Computed values

| Formula | Space group | Theory | Bulk modulus [GPa] |
|---|---|---|---|
| Lu3InC | Cmcm | DFT (r2SCAN) | 82 |
| ZnSnSbAs | R3m | r²SCAN+rVV10 | 55 |
| Pb2ScOsO6 | C2/m | DFT (r2SCAN) | 172 |
| Mg2Pd6Pt | P42/mnm | DFT (r2SCAN) | 156 |